Simulation summary

Q: What does DD-r²SCANH with spin-orbit coupling give for Sc2Sr3O5Cl2 (No. 139)?
A: The energy by which the lowest direct gap exceeds the band gap with the DD-r2SCANH functional is 0.27 eV.

Task: estimate the DD-r²SCANH with spin-orbit coupling result for ferroelectric CsH2PO4.
Answer: energy by which the lowest direct gap exceeds the band gap with the DD-r2SCANH functional 0.08 eV

Q: What does DD-r²SCANH with spin-orbit coupling give for LuP3O9 (No. 155)?
A: The energy by which the lowest direct gap exceeds the band gap with the DD-r2SCANH functional is 0.00 eV.

Q: What does DD-r²SCANH with spin-orbit coupling give for Y3SbTe2Cl2 (No. 65)?
A: The energy by which the lowest direct gap exceeds the band gap with the DD-r2SCANH functional is 0.51 eV.

Task: estimate the DD-r²SCANH with spin-orbit coupling result for PbIF (No. 62).
Answer: energy by which the lowest direct gap exceeds the band gap with the DD-r2SCANH functional 0.19 eV

Q: What does DD-r²SCANH with spin-orbit coupling give for IrNaCs2F6 (No. 225)?
A: The energy by which the lowest direct gap exceeds the band gap with the DD-r2SCANH functional is 0.00 eV.

Q: What does DD-r²SCANH with spin-orbit coupling give for NaGe2N3 (No. 44)?
A: The energy by which the lowest direct gap exceeds the band gap with the DD-r2SCANH functional is 0.23 eV.

Task: estimate the DD-r²SCANH with spin-orbit coupling result for CdKCsO2 (No. 14).
Answer: energy by which the lowest direct gap exceeds the band gap with the DD-r2SCANH functional 0.00 eV

Q: What does DD-r²SCANH with spin-orbit coupling give for RbCa2InBr6 (Amm2)?
A: The energy by which the lowest direct gap exceeds the band gap with the DD-r2SCANH functional is 0.19 eV.

Task: estimate the DD-r²SCANH with spin-orbit coupling result for BaYCuTe3 (Cmcm).
Answer: energy by which the lowest direct gap exceeds the band gap with the DD-r2SCANH functional 0.35 eV

Q: What does DD-r²SCANH with spin-orbit coupling give for HeCs2SiF6 (No. 225)?
A: The energy by which the lowest direct gap exceeds the band gap with the DD-r2SCANH functional is 0.04 eV.

Q: What does DD-r²SCANH give for Na3(CO3)F (R32)?
A: The energy by which the lowest direct gap exceeds the band gap with the DD-r2SCANH functional is 0.00 eV.